Computed values

According to HSE06 on r2SCAN geometries, an O atom (bonded to 2 In and 1 Ga; 2.65 Å from the defect) at an O vacancy (charge +2; the missing O was bonded to 3 In and 1 Ga; nearest metals In at 2.2 Å, Ga at 2.3 Å, In at 2.5 Å, In at 2.6 Å and Ga at 3.8 Å) in non-crystalline In-Ga oxide of metal composition In:Ga = 1:1 (remark: such values missed their lab check; a learned potential made the glass) has a ¹⁷O NMR quadrupolar coupling parameter C_Q of 6.68 MHz.
According to HSE06-D3//r2SCAN+rVV10, SiH2(NHtBu)2 adsorbed on α-cristobalite SiO2(101) with 4.9 Si-CH3 per nm² (molecularly adsorbed at 0.61 per nm²) (remark: not checked against measurements) has an energy of adsorption, negative when adsorption is favorable of -0.61 eV.
At the RPBE at r2SCAN's lattice level, the Be-O pair (Be_C–O_C) in diamond (C) (charge -2, Cs symmetry, atom: the defect's Be, with 1 O and 3 C as neighbours) shows a highest single-atom vibrational wavenumber with all other atoms frozen of 999 1/cm.
At the r2SCAN meta-GGA level, an H atom (nearest O at 0.967 and 2.61 Å; its O has Zn at 1.95 Å (which has 3 O), Zn at 2.07 Å (4 O), In at 2.58 Å (5 O)) at an O vacancy holding two H (charge +1; as one H on metal and a hydroxyl; the missing O was bonded to 1 In, 1 Ga and 1 Zn; nearest metals Ga at 1.7 Å, Zn at 2.0 Å, Zn at 2.9 Å, In at 3.0 Å and In at 3.6 Å) in low-density a-InGaZnO4 (ρ = 5.24 g/cm³) (remark: not checked against measurements; a learned potential made the glass) shows an A_iso(¹H) of 0.0 MHz, a ¹H HFCC (smallest-magnitude principal component) of 0.2 MHz, a middle eigenvalue of the ¹H hyperfine matrix (ordered by magnitude) of 0.7 MHz and an A_max(¹H) (hyperfine principal value of largest magnitude) of -0.9 MHz.
According to PBE0-D3(BJ)/SMD//B3LYP-D4, the cleavage of the Ga–O bond by HF in water for the GaF2(H2O)-OGa(OH)2(H2O) cluster model of Ga2O3 (1 M etchant, 3 more waters treated explicitly, bond from the metal to the incoming group forms first) (remark: this method missed its lab check; includes the metal's uptake of water; the metal may hold too few waters; forms with a further bridge, which can be much lower, were left out) has a Gibbs free energy of association of the separated reactants into the reactant complex at 25 °C of -11.9 kJ mol⁻¹, an activation free energy ΔG‡ from the isolated reactants to TS1 at 25 °C (H transfer with formation of the Ga-F bond) of 1.0 kJ mol⁻¹, a ΔG of the intermediate vs. separated reactants (bond intact, new ligand other than H2O on the metal, 25 °C) of -24.1 kJ mol⁻¹, a ΔG‡(TS2) with respect to the separated reactants for Ga–O bond scission at 25 °C of -0.7 kJ mol⁻¹ and a free energy of the product complex with respect to the isolated reactants at 25 °C of -19.6 kJ mol⁻¹.
According to LC-ωPBE-D3(BJ)/SMD//B3LYP-D4, the aqueous cleavage of the Si-N bond of SiF3-NH2 (a cluster model of silicon nitride) by HF (3 further explicit waters, etchant at 1 mol/L, associative path) (remark: this method missed its lab check) has a Gibbs energy of the fourth transition state relative to the separated reactants (Si-N breaks and 3 H transfers, 25 °C) of -1.5 kJ/mol and a free energy of the product complex with respect to the isolated reactants at 25 °C of -93.2 kJ mol⁻¹.
According to transition-state theory on HSE06-D3(BJ)//r2SCAN+rVV10, bis(ethylcyclopentadienyl)ruthenium adsorbed on OH-covered Cu2O(100) (5.6 bridging OH per nm²), a model for native Cu oxide (1.43 nm² surface unit cell, gas-phase pressure of 10 Pa) (remark: not checked against measurements) has a log₁₀ of the equilibrium fractional surface coverage of the undissociated molecule at 250 °C, reactions excluded of -2.5.
According to ωB97M(2) with measured sublimation enthalpies, the reaction Rh(cod)Cp(g) + 26 H2O(g) → Rh(s) + 13 CO2(g) + 69/2 H2(g) (cod: 1,5-cyclooctadiene) (remark: the same calculation in ωB97M-V missed its lab check) has a ΔH(298 K) of reaction of 10.09 eV.
According to transition-state theory on r2SCAN+rVV10, the reaction [C4H9S]* + HfCl4 → Cl* + [C4H9S]HfCl3 at a full inhibitor layer of butanethiol (bound by BuSH → C4H9S* + ½ H2; 6.1 per nm²) on clean (0001) surface of cobalt (1.47 nm² surface unit cell, gas-phase pressure of 10 Pa) (remark: not checked against measurements; a higher saddle may lie on the way; an inhibitor lifts off the surface, over an unknown barrier; an unconfirmed saddle; the separated products may be too high; with estimated vibrations) has a log10 of the net rate per site in s⁻¹ at 150 °C, for this reaction in the absence of competing ones of -18.7, a log10 of the net rate per site in s⁻¹ at 250 °C, for this reaction in the absence of competing ones of -15.3 and a log10 of the net rate per site in s⁻¹ at 350 °C, for this reaction in the absence of competing ones of -12.9.
At the transition-state theory on r2SCAN+rVV10 level, the reaction O-H* + CoCp2 → O-Co(C5H5)* + CpH (CoCp2 = bis(cyclopentadienyl)cobalt) on TiN(111) covered by a complete O layer continuing the N sublattice, with H on one third of the O atoms (0.93 nm² surface unit cell, gas-phase pressure of 10 Pa) (remark: this method missed its lab check on sticking probabilities; from a constrained structure, not a true saddle; with estimated vibrations) shows an Arrhenius activation energy for reaction from the adsorbed state (250 °C) of 0.73 eV, a log10 A (s⁻¹), reaction from the adsorbed state, 250 °C of 13.5, a log10 of the forward rate constant from the adsorbed state (s⁻¹) at 250 °C of 6.4 and a log10 of the reactive sticking probability at 250 °C of -3.5.
According to binary-encounter-Bethe (BEB) theory on Hartree-Fock orbitals with an ωB97M-V threshold, gaseous CuBr (name: copper monobromide) (remark: not checked against measurements; its ionization threshold is unsure; Hartree-Fock's electronic state may differ from DFT's) has a maximum total electron-impact ionization cross section of 7.75 Å² and an electron energy at the ionization cross section maximum of 70 eV.
At the ωB97M-V//ωB97X-D3(BJ) level, the gas-phase insertion MoO2F2 + SiH2 → MoO2(SiH2F)F (remark: this method missed its lab check on transition metals' reaction enthalpies; a species has a lower, rearranged form) shows a heat of reaction ΔH at 298 K of -228.7 kJ mol⁻¹, a Gibbs free energy of reaction at 100 °C and 1 bar of -177.3 kJ mol⁻¹, a Gibbs free energy of reaction at 200 °C and 1 bar of -162.8 kJ mol⁻¹, a Gibbs free energy of reaction at 300 °C and 1 bar of -148.3 kJ mol⁻¹ and a Gibbs free energy of reaction at 400 °C and 1 bar of -133.8 kJ mol⁻¹.
According to rev-vdW-DF2, Mo(CO)6 adsorbed on Si-terminated Mo3Si(110) has an adsorption-induced change in zero-point energy of 0.02 eV, a net charge of the adsorbed species by Bader analysis of -0.09 e, an adsorption-induced work function shift Δφ for a surface area of 2.03 nm² per adsorbate of -0.18 eV and a highest harmonic vibrational frequency of the adsorbate of 2093 1/cm.
At the RPBE//rev-vdW-DF2 level, the reaction SiCl2N(C(CH3)(NCH3))(CH3)* → Me-amd* + SiCl2* on Ni-terminated δ-Ni2Si(100) (axes b < a < c) (Me-amd: N,N'-dimethylacetamidinate) shows an ETS − EIS, with the adsorbed reactant as initial state of 0.48 eV.
At the CCSD(T)//ωB97X-D3(BJ) level, the gas-phase ion-pair formation e⁻ + MoCl2(OEt) → MoCl(OEt)⁺ + Cl⁻ + e⁻ (remark: not checked against measurements) shows a thermodynamic energy threshold E_thr at 0 K of 7.93 eV.
According to scalar-relativistic CCSD(T), an isolated pair of neutral Si and As atoms (lowest electronic state found, relative to the separate atoms) (remark: not checked against measurements) has a potential energy of interaction with the atoms 0.2 Å apart of 8781.2 eV, a potential energy of interaction with the atoms 0.25 Å apart of 5492.9 eV, a potential energy of interaction with the atoms 0.3 Å apart of 3574.1 eV, a potential energy of interaction with the atoms 0.35 Å apart of 2413.5 eV, a potential energy of interaction with the atoms 0.4 Å apart of 1696.6 eV and a potential energy of interaction with the atoms 0.45 Å apart of 1237.6 eV.
At the PBEsol ΔSCF on HSE06 geometries level, an O atom (bonded to 3 In at 2.05 to 2.16 Å; 2.5 Å from the defect's centre; 2.7 Å into the amorphous In2O3 from the interface) at an O vacancy with added NH (charge +2; 1.3 Å into the amorphous In2O3 from the interface) in a stack of a-HfO2 on a-In2O3 (remark: atoms' shifts narrowly missed their lab check; one small model of the interface; includes a wider rearrangement of the stack) shows a change in the same atom's O 1s binding energy on introducing the defect of 0.04 eV, an initial-state contribution to the O 1s core-level shift relative to the same atom without the defect of 0.10 eV and a final-state contribution to the O 1s core-level shift relative to the same atom without the defect of -0.06 eV.
According to rev-vdW-DF2, the O adatom on the mixed Al/Sc-terminated Al3Sc(111) surface (O coverage 1.1 atoms/nm², lowest-energy site) has a maximum host-atom displacement of 0.12 Å and an elastic strain energy stored in the host lattice of 0.13 eV.
According to rev-vdW-DF2, the reaction NiSi(s) + SiH4(g) → NiSi2(s) + 2 H2(g) (remark: not checked against measurements) has an electronic energy change of the reaction, ΔE of -0.23 eV, a reaction free energy ΔG(T = 200 °C, pi = 1 bar for each gas) of -0.75 eV, a reaction free energy ΔG(T = 300 °C, pi = 1 bar for each gas) of -0.85 eV and a reaction free energy ΔG(T = 400 °C, pi = 1 bar for each gas) of -0.95 eV.
At the HSE06 ΔSCF on r2SCAN+rVV10 geometries level, a surface Y atom (bonded to 5 O, and to C of the adsorbate; 1.3 Å below the adsorbate-free surface's top heavy atom) beside the adsorbed product of the step OH* + aniline → NHPh* + H2O on hydroxylated bixbyite Y2O3(111) surface with 3.1 bridging OH groups per nm² (surface coverage 0.52 nm⁻²) (remark: its lab check passed, but had no case like this; its calibration, in a metal, may not carry over; the product may have lower forms; less sure for a transition metal in a compound) shows an Y 3d5/2 core-electron binding energy (CEBE) from the adsorbate-free substrate's vacuum level on a scale anchored to one measured line of 160.18 eV.
According to rev-vdW-DF2, C2H2 adsorbed on Al-terminated θ-CuAl2(001) (remark: this method missed its lab check on binding energies) has a harmonic Gibbs free energy of adsorption at 10 Pa and 200 °C of -1.00 eV, a harmonic Gibbs free energy of adsorption at 10 Pa and 300 °C of -0.74 eV and a harmonic Gibbs free energy of adsorption at 10 Pa and 400 °C of -0.49 eV.
According to PBEsol on r2SCAN geometries, a substitutional Cu impurity at the Si site (Cu_Si) in Ti5Si3 (P6_3/mcm, no. 193) (remark: not checked against measurements) has a defect formation energy of dissolved Cu, chemical potentials fixed by bulk Cu and bulk Si of 2.30 eV.
According to ωB97M-V//PBE0-D3(BJ), the gas-phase reaction Ti(SiH3)Cl3 → TiCl3 + SiH3 (remark: not checked against measurements) has a ΔH_diss(298 K) of the bond of 155.5 kJ mol⁻¹, a ΔrG (298 K, 1 bar) of 109 kJ mol⁻¹, a ΔrG (500 K, 1 bar) of 76 kJ mol⁻¹ and a ΔrG (700 K, 1 bar) of 45 kJ mol⁻¹.
According to r2SCAN with HSE06 band edges, a N interstitial (N_i) in TiZrPb2O6 (R3m, no. 160) (optimal growth conditions for doping, N at -1.03 eV on a chemical-potential scale where the pure element is 0) (remark: a lower state may be missing; not checked against measurements) has a ΔEf(q = +3) with the Fermi energy at the VBM of 0.43 eV, a ΔEf(q = +2) with the Fermi energy at the VBM of 2.02 eV, a ΔEf(q = +1) with the Fermi energy at the VBM of 3.66 eV, a ΔEf(q = 0) with the Fermi energy at the VBM of 4.78 eV, a ΔEf(q = -1) with the Fermi energy at the VBM of 6.50 eV and an E_form (EF at midgap) of 4.56 eV.